We ran r²SCAN on interstitial C in OsAl (Pm-3m) and found that its relaxation volume V<sub>rel</sub> calculated with a supercell of 216 lattice sites is 8.6 Å3, its shortest defect–Al distance is 1.93 Å and its Bader charge on the C point-defect atom is -1.66 e.

When calcium- and hafnium-codoped wurtzite GaN, with 12.5% and 12.5% of cation sites occupied, respectively (stress-free, one quasi-random Ga36Ca6Hf6N48 cell, single domain) is calculated with r²SCAN (remark: not checked against measurements), the e<sub>33</sub> is 1.27 C/m², the e<sub>31</sub> is -0.44 C/m², the e<sub>15</sub> is -0.25 C/m² and the effective piezoelectric stress coefficient e<sub>31</sub>,f of a clamped film is -0.99 C/m².